rev-vdW-DF2 run on alpha-cristobalite SiO2 (101) surface carrying 4.9 × 10¹⁴ single silanols/cm², band of the antisymmetric Hf-Cl stretch of Cl bonded to Hf (one mode per cell) at the reacting site after the step Ga-O-H* + HfCl4 → Ga-O-HfCl3* + HCl (earlier: GaMe3 binds at O-H and loses Me as CH4, then H2O replaces the grafted group's Me with OH, releasing CH4 (twice)), 1.6 nm² supercell (remark: the product may have lower forms) finished: mean length of the stretching bonds = 2.373 Å